First-principles data

| Crystal | Space group | System | Functional | Remark | Result |
|---|---|---|---|---|---|
| interfacial Cl in the Rh(111)/bcc-Ta(110) coincidence-lattice supercell | - | substituting on the most open Rh site, one solute atom per 0.75 nm², matched at 6:5 surface cells, rotated by 19.5°, Ta strained by -0.4% and -2.4% | r²SCAN | not checked against measurements; an idealized interface, with no sites tried inside the Ta | segregation energy relative to a substitutional site in bulk Rh (negative = favorable segregation) -0.49 eV |
| the gas-phase dissociation MoCp(CO) → MoCp + CO | - | - | CCSD(T)//ωB97X-D3(BJ) | not checked against measurements; some of this molecule's thresholds have a large triples correction; a ground state's spin is unsure | bond dissociation energy at 0 K 2.28 eV |
| H-terminated Si(100)-(2×1), one H per dimer atom | - | etch step H2O2(g) → H2O (near the surface, with no covalent bond to it) + O (on its neighbour Ge and a further Si), with the surface's Ge-Si parted (the first reaction of H2O2 near the Si-Ge back bond of (*Ge)(*Si)(*SiH)SiH; Ge in place of one of the site's Si neighbours), cell area 1.18 nm² | transition-state theory on HSE06-D3(BJ)//r2SCAN+rVV10 with a ωB97M-V cluster correction | r2SCAN+rVV10 missed its lab check on barriers; another bond may react more easily | log10 of the rate in s⁻¹ at which a free site reacts over the barrier with the gas at 1 Torr, 25 °C -16.4; log10 of the rate in s⁻¹ at which a free site reacts over the barrier with the gas at 1 Torr, 250 °C -8.4; log10 of the rate in s⁻¹ at which a free site reacts over the barrier with the gas at 1 Torr, 600 °C -3.9; log10 of the unimolecular rate constant in s⁻¹ at 25 °C, adsorbed state to transition state -10.3; log10 of the unimolecular rate constant in s⁻¹ at 250 °C, adsorbed state to transition state -0.8; log10 of the unimolecular rate constant in s⁻¹ at 600 °C, adsorbed state to transition state 4.2 |
| InGaZnO4 (amorphous, quench rate = 270 K/ps) | - | O atom (bonded to 2 In and 2 Ga; to 1 In and 2 Ga without the defect; 3.60 Å from the defect) at interstitial H (charge -1; as a hydroxyl; nearest metals Zn at 2.6 Å, In at 2.7 Å, In at 2.7 Å, In at 2.7 Å and In at 2.9 Å) | HSE06 on r2SCAN geometries | such values missed their lab check; a learned potential made the glass; it may ionize in a larger cell; metals trap two of the electrons, and in HSE06 such forms are almost never as stable as charge +1 | ¹⁷O quadrupolar coupling constant C_Q 3.34 MHz |
| non-crystalline In–Ga–Zn oxide with [In]:[Ga]:[Zn] = 3:1:2 | - | In atom (bonded to 5 O; 3.55 Å from the defect) at interstitial H (charge -1; as H on metal; nearest metals Zn at 1.7 Å, In at 2.0 Å, Ga at 2.9 Å, Zn at 2.9 Å and Zn at 3.2 Å) | r²SCAN | not checked against measurements; a learned potential made the glass; usually not the lowest form at this charge; without the cell's charged background, about 0.2 eV higher per unit of positive charge; with the core hole its sign may differ | In 1s binding energy shift in the initial-state approximation, relative to the In mean in the pristine film -0.07 eV; initial-state ΔBE(In 1s) vs. the same atom without the defect 0.08 eV |
| R3m InGaZnO4 with Zr substituted for 6.25% of the In atoms (7.7×10²⁰ cm⁻³) | - | non-SOC calculation, crystal with distinct Ga and Zn layers, ordered array of charge-neutral dopants, undoped lattice constants from r2SCAN | r²SCAN | not checked against measurements | EF relative to the CB edge (undoped host, equal number of excess electrons, jellium countercharge) 1.003 eV |
| fivefold-coordinated site on the α-AlF3 (01-12) surface | - | reaction Al(NH3)2* + 3 F* → Al vacancy + AlF3(NH3)2(g) at a top Al atom (originally bonded to 5 F), cell area 1.92 nm² | HSE06-D3(BJ)//r2SCAN+rVV10 | not checked against measurements; a state may be metastable | desorption energy of the volatile etch product 4.49 eV |
| Pca21-phase Hf0.5Zr0.5O2 with calcium on 3.12% of its cation sites, 1.56% of its O sites vacant to compensate and a further 3.12% vacant without compensation | - | zero pressure, one Zr16Hf15CaO61 SQS | GGA-PBEsol | not checked against measurements | arithmetic mean of the Voigt and Reuss bulk moduli 208 GPa; polycrystalline shear modulus in the Hill approximation 98 GPa |
| the reaction cyclo[CH(O)CHCHCHCHCH]* → cyclo[CCHCH(O)CHCHCH]* + H* on Rh(211) | - | - | r2SCAN+rVV10//rev-vdW-DF2 | the same calculation in rev-vdW-DF2 missed its lab check; the slab's lower magnetic state isn't used | Ea from the adsorbed reactant 0.91 eV |
| gas-phase dissociative ionization e⁻ + GeCl3(NHMe) → GeCl2(NHMe) + Cl⁺ + 2 e⁻ | - | - | r2SCAN-D4//ωB97X-D3(BJ) | not checked against measurements | thermochemical onset at 0 K 16.72 eV |
| Ru(CH3C(CH2)CC(CH2)CH3) adsorbed on Ru(10-11) | - | - | RPBE//rev-vdW-DF2 | the same calculation in rev-vdW-DF2 missed its lab check | formation energy, ΔE_form, using solid Ru, CH4 gas and H2 gas as references 7.96 eV |
| amorphous indium-zinc oxide (1:1 In:Zn) | - | Zn atom (bonded to 4 O and 1 H; to 4 O without the defect; 1.86 Å from the defect) at an O vacancy holding two H (charge +2; as one H on metal and a hydroxyl; the missing O was bonded to 2 In and 1 Zn; nearest metals Zn at 1.9 Å, In at 2.0 Å, In at 2.3 Å, In at 3.2 Å and In at 3.4 Å) | HSE06 on r2SCAN geometries | such values missed their lab check; a learned potential made the glass | nuclear quadrupole coupling constant C_Q of ⁶⁷Zn 24.7 MHz |
| gas-phase dissociation Zn(OH)(acac)⁻ → Zn(OH) + acac⁻ | - | acac: acetylacetonato | ωB97M-V//ωB97X-D3(BJ) | not checked against measurements | energy of dissociation at 0 K 1.71 eV |
| non-crystalline In–Ga–Zn oxide with [In]:[Ga]:[Zn] = 1:3:2 | - | Ga atom (neighbours O at 1.79, 1.82 and 1.86 Å; nearest metal Ga at 2.72 Å; 1.69 Å from the defect) at an O vacancy holding one H (charge 0; as H on metal; the missing O was bonded to 3 Ga; nearest metals Ga at 1.7 Å, Ga at 2.0 Å, Ga at 2.1 Å, Ga at 3.4 Å and Ga at 3.6 Å) | r²SCAN | a learned potential made the glass; this form is never the stable one in HSE06 | s-projected atomic spin population (PAW sphere) 0.041 electrons; np↑ − np↓ within the atomic PAW sphere 0.065 electrons; local d spin magnetization in the PAW sphere 0.015 electrons |
| alpha-quartz SiO2 | P3221 | Al on Si's site next to a vacancy of O, charge 0, spin 1/2, about C1 symmetry | HSE | this charge is never the stable one | total net spin on aluminum atoms 0.16 electrons; total net spin on oxygen atoms 0.27 electrons; total net spin on silicon atoms 0.57 electrons |
| OH-terminated amorphous Al2O3 (7.2 OH nm⁻²) | - | reaction O-H* + MoOCl4 → O-MoOCl3* + HCl at a full inhibitor layer of bis(dimethylamino)dimethylsilane (bound by SiMe2(NMe2)2 + H* → SiC4H12N* + C2H7N; 1.8 per nm²), less one molecule per cell,, supercell area 1.11 nm², p_gas = 10 Pa | transition-state theory on HSE06-D3(BJ)//r2SCAN+rVV10 | not checked against measurements; one patch of a glass that a learned potential made; other bonds change too; the slab has a lower form; with estimated vibrations | log10 of the site-normalised net rate (s⁻¹) at 250 °C, parallel reactions not considered 4.2; log10 of the site-normalised net rate (s⁻¹) at 400 °C, parallel reactions not considered 4.1; log10 of the site-normalised net rate (s⁻¹) at 550 °C, parallel reactions not considered 4.1 |